{"formula": "ZnSiP2", "sg": "C2", "xc": "HSE06", "cell volume per atom [Å³/atom]": 19.0}